Simulation summary

1. wurtzite-structure AlN containing 33.3 at.% zinc and 16.7 at.% vanadium relative to total cations, fully relaxed, single Al24Zn16V8N48 SQS: r2SCAN+rVV10 effective coordination number of N 3.7, mean bond length of N 1.900 Å
2. ferroelectric orthorhombic ZrO2, Ce substituting for Zr (Ce_Zr): r²SCAN Bader charge of the Ce atom (defect charge +2) 2.41 e, Bader charge of the Ce atom (defect charge 0) 2.41 e, Bader charge of the Ce atom (defect charge -1) 2.15 e
3. gaseous ZrF3(NMe2), name: (dimethylamido)trifluorozirconium: ωB97M-V without VV10//ωB97X-D3(BJ) dipole moment 2.94 D
4. NH3 on the bare Ta-terminated θ-TaN(0001) surface, 1.12 intact molecules per nm²: r2SCAN+rVV10 (remark: the surface is metastable, as it has a lower form) deformation energy of the surface 0.12 eV, deformation energy of the adsorbate 0.01 eV, interaction energy of the deformed adsorbate and surface -1.49 eV, nonlocal dispersion term of the adsorption energy -0.17 eV, zero-point energy change on adsorption 0.10 eV, highest harmonic wavenumber of the adsorbate 3520 cm-1
5. Dy-substituted polar orthorhombic Hf0.5Zr0.5O2 with Dy on 6.25% of cation sites and 1.56% of the O sites vacant to compensate it, zero stress, single Hf15Zr15Dy2O63 SQS, homogeneous polarization switching via Pbcm, O ions crossing the cation planes: HSE06 on r2SCAN+rVV10 geometries (remark: 4f levels left out) calculated band gap (at the transition state) 4.86 eV
6. Mo (Im-3m), vanadium replacing molybdenum at the pure edge (1/2)⟨111⟩ dislocation, b = 1/2⟨111⟩, line direction ⟨112⟩, slip plane (110), defect spacing of 7.7 Å along the line: PBEsol distance from V to its nearest atom (at the core) 2.38 Å, Löwdin charge of V (at the core) 0.27 e, distance of its best site from the core's centre 0.9 Å, excess Voronoi volume of its best site in the clean core -3.4 %
7. SiH3Cl on a suspended single layer of MoS2, 0.72 intact molecules per nm²: r2SCAN+rVV10 net Bader charge on the adsorbate 0.00 e, vacuum level shift on adsorption -0.05 eV
8. a-Al2O3 with a surface OH coverage of 7.2 per nm², reaction Mo(CO)6 → Mo(CO)5* + CO at a full inhibitor layer of butylamine (bound by BuNH2 + OH* → C4H10N* + H2O; 3.6 per nm²), less one molecule per cell,, slab cell with a surface area of 1.11 nm²: ωB97M-V//r2SCAN+rVV10 (remark: not checked against measurements; an unconfirmed saddle; one patch of a glass that a learned potential made; the slab has a lower form) transition-state energy (relative to the separated reactants) 0.36 eV, activation barrier (from the adsorbed state) 1.09 eV